Simulation summary

La3Au3Sb4 [I-43d] was studied in r2SCAN+rVV10, where its root-mean-square displacement of La along one axis at 0 K equals 0.036 Å, its root-mean-square displacement of Au along one axis at 0 K equals 0.036 Å and its root-mean-square displacement of Sb along one axis at 0 K equals 0.037 Å.